Simulation summary

crystal  symmetry  system  method  remark  result
Cu$_{3}$Si$_{4}$O$_{10}$(OH)$_{2}$  P$\bar{1}$  -  r2SCAN+U+rVV10  -  calculated band gap 2.31 eV
Sb2B4O8(C2O4)  C2/c  -  r2SCAN+rVV10  -  ρ 3.27 g cm⁻³; decomposition energy (negative if stable) 97 meV/atom; crystal binding energy relative to isolated atoms 5.91 eV atom⁻¹
(111)-oriented Sr$_{2}$Ca$_{2}$NiMnNb$_{2}$O$_{12}$ surface  Cc  -  r2SCAN  may be polar  E$_{surf}$ 1.26 J/m²
SrW$_{3}$  P4/nmm  -  r2SCAN  -  volume per atom 25.8 Å3/atom
Y$_{3}$S$_{5}$  P2$_{1}$/c  -  r2SCAN+rVV10  -  formation enthalpy -2.25 eV atom⁻¹
CdGa2O2  Pbca  -  r2SCAN  -  formation enthalpy -1.27 eV atom⁻¹
Fe3H2  P-31c  -  r2SCAN  -  formation enthalpy 0.07 eV atom⁻¹
MgNi3Pd4  P4/mmm  (001) surface  PBEsol  -  E$_{surf}$ 1.71 J/m²